DFT results

ferruccite (sodium tetrafluoroborate) in Cmcm | PBEsol | calculated lowest direct bandgap 8.262 eV
ordered Rb0.5Na0.5PbCl3 in P4/mmm, under an applied pressure of 1.5 GPa | HSE06+D3(BJ) | calculated lowest direct bandgap 2.081 eV
GeSi2O6 in C2 | GW (G₀W₀@PBE) | calculated lowest direct bandgap 7.891 eV
ordered In0.5Al0.5As0.5Sb0.5 in R3m | GW (G₀W₀@PBE) | calculated lowest direct bandgap 0.662 eV
Sn2GeSi3N8 in Pm | LDA | calculated lowest direct bandgap 1.993 eV
wurtzite AlAs in P63mc, +1.2% biaxial strain in the (10-10) plane | PBE | calculated lowest direct bandgap 1.731 eV; vs experiment: unstrained AlAs (zincblende, F-43m): smallest direct gap 3.0 eV
rutile hafnium oxide in P4_2/mnm | r2SCANh | calculated lowest direct bandgap 5.389 eV; vs experiment: HfO2 (phase not stated): smallest direct gap 5.9 eV
Zn2HfSnN4 in Pc | HSEsol | calculated lowest direct bandgap 2.318 eV
YSc4InN6 in Cm | HSE06 | calculated lowest direct bandgap 1.635 eV
NaZnF3 (sodium zinc fluoride) in Pnma | r2SCAN+rVV10 | calculated lowest direct bandgap 4.548 eV
Al6Sb5As in Pm, uniaxial strain ε = +1.5% along [100] | HSE06@PBE | calculated lowest direct bandgap 1.309 eV
ordered W0.5Mo0.5S1.5Se0.5 in P3m1 | HSE06 | calculated lowest direct bandgap 1.626 eV
cubic CsSnBr3 in Pm-3m, -1.2% biaxial strain in the (111) plane | PBEsol (remark: doubtful: the gap is so narrow that the bands may be crossed or inverted) | calculated lowest direct bandgap 0.114 eV
wurtzite germanium carbide, under an applied pressure of 1.5 GPa | HSE06@PBE | calculated lowest direct bandgap 4.028 eV
ordered Sn0.2Si0.8 in R3m, under biaxial strain of +0.75% in the (0001) plane | PBE (remark: doubtful: the gap is so narrow that the bands may be crossed or inverted) | calculated lowest direct bandgap 0.219 eV
CdZn2S3 in P3m1, -2.4% biaxial strain in the (0001) plane | PBE0 | calculated lowest direct bandgap 3.080 eV